Computed values

## Z phase (NbCrN), (101) facet, 5.5 Å film
r2SCAN results
computed E_gap: 0.0 eV

## Mo₄S₅Se₂Te, antimony-for-selenium substitution (site 2 of 2) in a sheet, 1 in 8
r2SCAN results
total magnetic moment per cell: 1 μB
largest on-site spin moment: 0.219 μB